Calculated properties

Crystal & Symmetry & Case & Functional & Remark & Result \\
\hline
monoclinic CoSb$_2$ & P2$_1$/c & uniaxial strain ∥ [100]: -2.4% & SevenNet-0 (machine-learned potential) & - & volume 20.3 Å³ per atom \\
Re2SeTe3 & P3m1 & - & DFT (PBE) & doubtful: it includes the strain energy of another functional's geometry & formation energy 0.24 eV per atom \\
Cd$_2$Hg$_2$S$_3$Te & P3m1 & - & DFT (PBE) & - & computed band gap 0.00 eV \\
NaLiMg$_2$F$_6$ & Amm2 & at 2.5 gigapascals & DFT (r2SCAN) & - & hole mass (harmonic mean over directions) 2.284 m_e \\
ordered Sn$_{0.2}$Si$_{0.8}$C & R3m & - & WC & doubtful: it includes the strain energy of another functional's geometry & formation energy 0.07 eV per atom \\
ordered ZnSe$_{0.5}$Te$_{0.5}$ & P3m1 & +3% biaxial strain parallel to (0001), zero out-of-plane strain & PET-OMat-S+D3(BJ) (machine-learned potential) & without LO-TO splitting & highest zone-center phonon 198 cm⁻¹ \\
Ti$_3$Co$_2$Ni$_2$Si$_5$ & Pmm2 & +2% biaxial strain parallel to (001) & DFT (PBE) & - & longest distance from Ti to its first shell of neighbours 2.987 Å; strain normal to the (001) plane -1.854 % \\
PdFe$_3$ & C2/m & - & DFT (PBE) & not the ground state & density 9.110 g/cm³; mean distance to the nearest neighbour 2.466 Å; lattice constant a 4.652 Å; lattice constant b 2.570 Å; lattice constant c 8.431 Å; β of the conventional cell 97.76 ° \\